{"formula": "Cu2Al5", "case": "(101) surface slab, approx. thickness 8 Å, Co instead of the outermost Cu", "xc": "HSE06 hybrid DFT", "spin polarisation of the electronic states near the Fermi level [%]": 4.11}
{"formula": "ThIn2PbTe4", "sg": "P2/m", "case": "Zn substituting for In (site 1 of 2), 1 in 8", "xc": "r2SCAN meta-GGA", "lattice parameter along the a axis [Å]": 7.951, "b [Å]": 4.548, "lattice parameter c [Å]": 8.291, "average distance from the impurity site to the 6 nearest atoms [Å]": 3.402, "ΔV_atom/V_atom [%]": -1.887}
{"formula": "Li5CuO4", "sg": "C2/m", "case": "substitutional Cd impurity at the Cu site, sublattice concentration 1/7", "xc": "BEEF-vdW", "remark": "doubtful", "calculated width of the largest electronic gap close to EF [eV]": 0.459}
{"formula": "Pd2Au3Sn2", "sg": "C2/m", "case": "(010) surface, 7.0 Å film", "xc": "DFT (PBEsol)", "average nearest-neighbor distance ⟨dNN⟩ [Å]": 2.717, "slab thickness d between the centres of the outermost atoms [Å]": 4.998, "shortest nearest-neighbor distance [Å]": 2.633}
{"formula": "orthorhombic MgSiN2", "sg": "Pna21", "case": "substitutional Y impurity at the Mg site, sublattice concentration 1/8", "xc": "r2SCAN meta-GGA", "M_tot per cell [μ_B]": 1}
{"formula": "MgLa4Ru", "sg": "F-43m", "case": "substitutional Fe impurity at the Ru site, sublattice concentration 1/4", "xc": "HSE06 hybrid DFT", "remark": "doubtful: it includes the strain energy of another functional's geometry", "substitution energy E_sub [eV]": 3.0}
{"formula": "Au5Sn", "sg": "R32", "case": "substitutional Bi impurity at the Sn site, sublattice concentration 1/4", "xc": "r²SCAN+rVV10", "substitution energy E_sub [eV]": 0.6}
{"formula": "TiPd2In", "sg": "P63/mmc", "case": "(10-10) slab, t_film = 11.4 Å", "xc": "r2SCAN meta-GGA", "near-Fermi-level density of states (DOS, window half-width ≈ 0.2 eV) [states/eV per atom]": 0.659}
{"formula": "Ni8Sb", "sg": "I4/mmm", "case": "(1 1 0) slab, t_film = 10.6 Å", "xc": "DFT (PBEsol)", "average nearest-neighbor distance ⟨dNN⟩ [Å]": 2.423, "slab thickness d between the centres of the outermost atoms [Å]": 8.879, "shortest nearest-neighbor distance [Å]": 2.382}
{"formula": "Hf3Si2", "sg": "P4/mbm", "xc": "DFT-LDA", "near-Fermi-level density of states (DOS, window half-width ≈ 0.2 eV) [states/eV per atom]": 0.719}
{"formula": "AlBN2", "sg": "P-4m2", "case": "neutral Al vacancy defect, calculated in a cell of 32 atoms", "xc": "LMBJ", "remark": "doubtful", "M_tot per cell [μ_B]": 1, "largest on-site spin moment [μ_B]": 0.408}
{"formula": "HgTl2SnI4", "sg": "C2/m", "xc": "PET-OMat-S (machine-learned potential)", "incompressibility [GPa]": 9}
{"formula": "Mg2RuPt9", "sg": "P4/mmm", "xc": "HSE06 hybrid DFT", "near-Fermi-level density of states (DOS, window half-width ≈ 0.4 eV) [states/eV per atom]": 0.612}
{"formula": "IrIn3", "sg": "Cmcm", "case": "neutral Ir vacancy defect, 24-atom supercell, In-rich conditions", "xc": "r²SCAN+SOC", "formation enthalpy [eV]": 0.1}
{"formula": "ordered TlCl0.6Br0.4", "sg": "C2/m", "xc": "DFT (PBEsol)", "polycrystalline transverse sound velocity [km/s]": 0.983, "θD from elastic constants [K]": 102.5}
{"formula": "Hf2Ti2Al3", "sg": "Cmmm", "case": "neutral Al-on-Ti antisite, 28 atoms per supercell, pure elements as reference", "xc": "DFT-LDA", "remark": "doubtful: it includes the strain energy of another functional's geometry", "formation enthalpy [eV]": 0.6}